[DFT-PBEsol] ZrTiO4 (space group Cmmm), +0.5% biaxial strain in the (001) plane: longest distance from Ti to its first shell of neighbours = 1.993 Å, strain normal to the (001) plane = -0.330 %
[DFT-PBE] TiTaCoAl (space group Pmmm): longest distance from Ti to its first shell of neighbours = 2.876 Å
[DFT-PBEsol] TiSi3O8 (space group Cmmm): longest distance from Ti to its first shell of neighbours = 1.946 Å
[DFT-PBE] TiPtSi (space group Pnma), +1.6% biaxial strain in the (001) plane: longest distance from Ti to its first shell of neighbours = 3.418 Å, strain normal to the (001) plane = -1.105 %